Calculated properties

We ran r2SCAN+rVV10 on Ag$_{2}$ZrBr$_{6}$ (P$\bar{3}$1c) and found that its net moment is 0.00 μB/atom. We ran r2SCAN on calcite-type FeBO$_{3}$ and found that its net moment is 0.00 μB/atom. We ran r2SCAN on NaBaPb$_{3}$ (I4mm) and found that its net moment is 0.00 μB/atom. When LaNi<sub>4</sub>P<sub>4</sub>Sr (P4/nmm) is calculated with r2SCAN, the net moment is 0.00 μB/atom. When PbNbS$_{2}$ (P$\bar{6}$m2) is calculated with r2SCAN, the net moment is 0.00 μB/atom. We ran r2SCAN+D4 on HgNb$_{2}$O$_{6}$ (C2/m) and found that its net moment is 0.00 μB/atom. We ran r2SCAN on BaSr$_{2}$SiO$_{5}$ (I4/mcm) and found that its net moment is 0.00 μB/atom. When hexagonal Li3Sb (P63/mmc) is calculated with r2SCAN+D4, the net moment is 0.00 μB/atom. When NaHfZrTe$_{3}$ (R3m) is calculated with PBEsol, the net moment is 0.00 μB/atom. We ran HSE06 on K3LiTi2O6 (C2/m) and found that its net moment is 0.00 μB/atom. When CrS (P63/mmc) is calculated with r2SCAN, the net moment is 0.00 μB/atom. When LiReO$_{4}$ (I4$_{1}$/a) is calculated with r2SCAN, the net moment is 0.00 μB/atom. When LiLaGeSe$_{4}$ (Ama2) is calculated with r2SCAN+rVV10, the net moment is 0.00 μB/atom. We ran r2SCAN on YbAg$_{2}$ (Imma) and found that its net moment is 0.00 μB/atom. When K2Cu2PTe (Pmmn) is calculated with r2SCAN+rVV10, the net moment is 0.00 μB/atom. We ran r2SCAN on YPdIn$_{2}$ (Cmcm) and found that its net moment is 0.00 μB/atom. We ran r2SCAN+rVV10 on Ba$_{2}$MgGe$_{2}$ (P4/mbm) and found that its net moment is 0.08 μB/atom. We ran r2SCAN on Pb$_{2}$(BO$_{3}$)F (P6$_{3}$/m) and found that its net moment is 0.00 μB/atom. When K$_{2}$CN$_{2}$ (C2/m) is calculated with r2SCAN+rVV10, the net moment is 0.00 μB/atom. We ran r2SCAN on Bi$_{6}$TeO$_{12}$ (R$\bar{3}$) and found that its net moment is 0.00 μB/atom. We ran HSE06 on CaYPS (P4/mmm) and found that its net moment is 0.00 μB/atom. We ran r2SCAN on CuZnSb (F$\bar{4}$3m) and found that its net moment is 0.00 μB/atom. We ran r2SCAN+rVV10 on K$_{2}$Hg$_{2}$I (P6$_{3}$/mmc) and found that its net moment is 0.00 μB/atom. We ran r2SCAN on HfS3 (P21/m) and found that its net moment is 0.00 μB/atom.